First-principles data

- K2PtCl6(111) [Fm-3m] on BeO(10-10) [P63mc]: r2SCAN+rVV10 work of separation 0.325 J/m^2, minimum distance across the interface d_min 2.51 Å, dipole-induced potential shift at the interface -0.265 eV
- R-3m CuInO2(11-20) on Pm-3m PbTiO3(110), fit 2: r2SCAN+rVV10 work of separation 1.48 J/m^2, minimum distance across the interface d_min 2.06 Å, dipole-induced potential shift at the interface 0.843 eV
- Fm-3m CdF2(110) on P63mc AlN(11-20): r2SCAN+rVV10 work of separation 2.09 J/m^2, minimum distance across the interface d_min 1.74 Å, dipole-induced potential shift at the interface -0.0216 eV
- SnSe2(0001) [P-3m1] on CuInS2(101) [I-42d]: r2SCAN+rVV10 work of separation 0.262 J/m^2, minimum distance across the interface d_min 2.38 Å, dipole-induced potential shift at the interface 0.175 eV
- Cu host with Sn solute at T = 900 K: DFT-r2SCAN free energy of grain boundary segregation -0.571 eV, ΔE_seg (deepest site) -1.01 eV, ΔV per solute atom 10.6 Å³
- Co2MnGe(111) [Fm-3m] on Bi2Se3(0001) [R-3m]: r2SCAN+rVV10 minimum distance across the interface d_min 2.45 Å, dipole-induced potential shift at the interface -0.421 eV
- a-Al0.7Y0.3O1.5/GaN gate stack: dielectric-dependent PBE0 (remark: a learned potential made the glass) calculated forbidden gap width of the dielectric 6.58 eV
- CaHfO3/BaSn0.75Ti0.25O3 on SrHfO3(001): a dielectric-dependent hybrid + spin-orbit coupling barrier height for holes going from CaHfO3 to BaSn0.75Ti0.25O3 0.000858 eV, calculated Eg(CaHfO3) 6.54 eV, calculated Eg(BaSn0.75Ti0.25O3) 4.35 eV
- SrFI on arsenene: HSE06 with r2SCAN's spin-orbit shift calculated Eg(arsenene) 2.12 eV, calculated Eg(SrFI) 5.42 eV
- I-4 ZnAl2Te4(001) on Pm-3m BaSnO3(110), fit 4: r2SCAN+rVV10 work of separation 1.29 J/m^2, minimum distance across the interface d_min 1.79 Å, dipole-induced potential shift at the interface 1.27 eV
- Cu host with Si solute at T = 700 K: DFT-r2SCAN free energy of grain boundary segregation -0.410 eV, ΔE_seg (deepest site) -0.515 eV, ΔV per solute atom 0.768 Å³
- film of ZnSe(100) [F-43m] on SrO(100) [Fm-3m]: r2SCAN+rVV10 with HSE06 band edges barrier height for holes going from ZnSe to SrO 1.53 eV, barrier height for electrons going from SrO to ZnSe -0.906 eV
- SrS(100) [Fm-3m] on CsF(100) [Fm-3m]: r2SCAN+rVV10 work of separation 0.606 J/m^2, minimum distance across the interface d_min 2.62 Å, dipole-induced potential shift at the interface 2.74 eV
- HfRu(110) [Pm-3m] on LaPd3(100) [Pm-3m]: r2SCAN+rVV10 work of separation 3.80 J/m^2, minimum distance across the interface d_min 2.56 Å, work function of HfRu minus that of LaPd3 -0.257 eV
- CuAlS2(110) [I-42d] on Si(100) [Fd-3m], coincidence cell 3: r2SCAN+rVV10 work of separation 0.991 J/m^2, minimum distance across the interface d_min 2.21 Å, dipole-induced potential shift at the interface -0.0281 eV
- Hf3Sc on amorphous SiO2: r2SCAN with HSE06 band edges (remark: a learned potential made the glass; doubtful) p-type SBH 5.74 eV